B2GP-PLYP-D3(BJ)//ωB97X-D3(BJ) predicts that the splitting of a free PCl₂Br molecule into neutral PClBr and Cl fragments (remark: not checked against measurements) has a bond cleavage energy at 0 K of 3.15 eV.

harmonic transition-state theory on r²SCAN+rVV10//rev-vdW-DF2 predicts that the decomposition of adsorbed Al(acac)Cl into adsorbed AlCl and adsorbed acetylacetonate on IrAl(110) with Al/Ir termination (acac: acetylacetonate) (remark: the same calculation in rev-vdW-DF2 missed its lab check on barriers; DFT didn't follow the whole path) has a log10(kf/s⁻¹) at 200 °C of -2.4, a log10(kf/s⁻¹) at 300 °C of 0.5, a log10(kf/s⁻¹) at 400 °C of 2.6 and a log10 of the backward rate constant in site⁻¹ s⁻¹ at 300 °C and unit coverages of 7.4.